1. 2H-CaGe2, biaxial ε∥ = +3%, (0001) plane: MS2 calculated E_gap 0.0 eV
2. MoSSe, atomically thin sheet, +2% in-plane biaxial strain: DFT-LDA calculated E_gap 1.1 eV
3. NiPdPtFe in P2/m, +1.5% uniaxial strain parallel to [100]: DFT (PBE) calculated E_gap 0.0 eV
4. Ti2Ge2TeO in P4mm, on the lattice of Zr2Ge2TeO: DFT (PBE) calculated E_gap 0.0 eV